DFT results

α-cristobalite SiO2(101) with 4.9 single silanols per nm², C atom (in C10H23MoN3; bonded to N and 3 C; one of 2 alike) of the adsorbed product of the step O-Mo(NtBu)2(NMe2)* + O → O-Mo(NtBu)2(NMeCH2)* + OH (earlier: Mo(NtBu)2(NMe2)2 binds at O-H and loses NMe2 as HNMe2), coverage 0.61 per nm²; PBEsol ΔSCF on r2SCAN+rVV10 geometries (remark: not checked against measurements; the product may have lower forms); core-level C 1s binding-energy shift (relative to C bonded to N and 3 C in gaseous Mo(NtBu)2(NMe2)2) 0.17 eV